* Zn2MgY [Fm-3m, #225]: phonons alone in r2SCAN, at 300 K electron λ_mfp (300 K, r2SCAN) 12.2 nm
* Th2AsS [P63/mmc]: phonons alone in r2SCAN, at 300 K electron λ_mfp (300 K, r2SCAN) 6.2 nm
* Ti2ScN3 [I4/mmm, #139]: phonons alone in r2SCAN, at 300 K electron λ_mfp (300 K, r2SCAN) 3.5 nm
* Lu2PI2 [P-3m1, #164]: phonons alone in r2SCAN, at 300 K electron λ_mfp (300 K, r2SCAN) 9.5 nm